Compound  Symmetry  System  experiment  Functional  E<sub>f</sub> [eV atom⁻¹]
WC-type NbN  P-6m2  -  NbN (phase not stated): formation enthalpy = -237.42 kJ/mol (298 K)  PET-OMAD-S (machine-learned potential)  -1.35
K<sub>2</sub>La<sub>2</sub>ZrSn<sub>3</sub>O<sub>12</sub>  I4mm  -  -  SevenNet-0 (machine-learned potential)  -2.41
Al<sub>2</sub>GaBAs<sub>4</sub>  P-42m  -  -  DFT (PBE)  -0.21
zirconium diphosphide (ZrP<sub>2</sub>)  Pnma  -  -  DFT (PBEsol)  -1.10
Hf<sub>4</sub>NbN<sub>5</sub>  R-3m  -  -  r2SCAN meta-GGA  -1.84
ordered Hf<sub>0.25</sub>Zr<sub>0.5</sub>Ti<sub>0.25</sub>Se<sub>2</sub>  P2/m  isolated sheet, 1L  -  rev-vdW-DF2  -1.21
LiGaS2  R3m  -  -  DFT (PBE)  -0.92
ordered In<sub>0.5</sub>Ga<sub>0.5</sub>Te<sub>0.75</sub>Se<sub>0.25</sub>  -  isolated sheet  -  r2SCAN meta-GGA  -0.48